At the DFT (PBEsol) level, the (100) Zn3Ca2 surface [Immm] (t_film = 4.4 Å) shows a surface energy of 0.9 J/m2.
At the HSE06 hybrid DFT level, the (001) Nb2Ti5 surface [C2/c] (t_film = 8.0 Å) (remark: doubtful: it includes the strain energy of another functional's geometry) shows a surface energy of 2.3 J/m2.
According to HSEsol, the (11-20) Zr4Sb2AsP surface [P-3m1] (t_film = 9.6 Å) (remark: doubtful: it includes the strain energy of another functional's geometry) has a surface energy of 1.7 J/m2.
At the DFT (PBEsol) level, the (100) Nb4N5 surface [I4/m] (t_film = 3.4 Å) shows a surface energy of 2.0 J/m2.
According to r²SCAN+SOC, the (010) Sc4AsTe4 surface [C2/m] (t_film = 6.0 Å) (remark: doubtful: it includes the strain energy of another functional's geometry) has a surface energy of 0.8 J/m2.
At the HSE06 hybrid DFT level, the (010) CoNbGe surface [Pnma] (t_film = 7.4 Å) (remark: doubtful: it includes the strain energy of another functional's geometry) shows a surface energy of 2.8 J/m2.
At the DFT (PBEsol) level, the (110) MoV2Nb surface [P4/mmm] (t_film = 4.3 Å) shows a surface energy of 2.7 J/m2.
At the PET-OMat-S (machine-learned potential) level, the (100) Sn2Al2Sr3 surface [Immm] (t_film = 4.5 Å) shows a surface energy of 0.7 J/m2.
According to r2SCAN meta-GGA, the (10-11) surface of Ca4S3 [R-3m] (3.4 Å film) has a surface energy of 0.8 J/m2.
At the r2SCAN meta-GGA level, the (110) NiCo4Ru surface [Amm2] (t_film = 4.3 Å) shows a surface energy of 2.6 J/m2.
According to r2SCAN meta-GGA, the (110) Ti3HfC2N2 surface [P4mm] (t_film = 6.5 Å) has a surface energy of 1.5 J/m2.
At the r2SCAN meta-GGA level, the (100) surface of Cs2VOF5 [I4mm] (12.4 Å film) shows a surface energy of 0.2 J/m2.
At the r2SCAN meta-GGA level, the (001) surface of Nb2VC2 [C2/m] (16.5 Å film) shows a surface energy of 2.7 J/m2.
According to rVV10, the (101) Bi2U surface [P4/nmm] (t_film = 7.9 Å) (remark: not the ground state; doubtful: it includes the strain energy of another functional's geometry) has a surface energy of 0.8 J/m2.
According to DFT-LDA, the (11-20) surface of LiLuSTe [P3m1] (12.2 Å film) (remark: doubtful: it includes the strain energy of another functional's geometry) has a surface energy of 0.7 J/m2.
According to HISS+SOC, the (100) Ru2CaC2 surface [I4/mmm] (t_film = 3.8 Å) (remark: doubtful: it includes the strain energy of another functional's geometry) has a surface energy of 1.4 J/m2.
At the r2SCAN meta-GGA level, the (100) PdRbCsSe2 surface [Imm2] (t_film = 11.5 Å) shows a surface energy of 0.6 J/m2.
According to vdW-DF-C09, the (11-20) Ga2Ni2LaMg surface [P-3m1] (t_film = 8.4 Å) (remark: doubtful: it includes the strain energy of another functional's geometry) has a surface energy of 1.6 J/m2.
At the SevenNet-0 (machine-learned potential) level, the (010) Ni5MgP2 surface [Immm] (t_film = 9.6 Å) shows a surface energy of 1.5 J/m2.
According to MACE-MPA-0 (machine-learned potential), the (110) SrNaAs surface [F-43m] (t_film = 7.6 Å) has a surface energy of 0.5 J/m2.
At the PET-OMAD-S (machine-learned potential) level, the (100) MoW4 surface [I4/m] (t_film = 10.6 Å) shows a surface energy of 3.8 J/m2.
According to r2SCAN meta-GGA, the (110) Al4Y5La surface [P4/mmm] (t_film = 10.0 Å) has a surface energy of 1.1 J/m2.
At the r2SCAN meta-GGA level, the (100) Ni6Sc2Si surface [C2/m] (t_film = 8.3 Å) shows a surface energy of 2.1 J/m2.
According to r2SCAN meta-GGA, the (111) antifluorite Mg2Si surface (t_film = 3.7 Å) has a surface energy of 0.7 J/m2.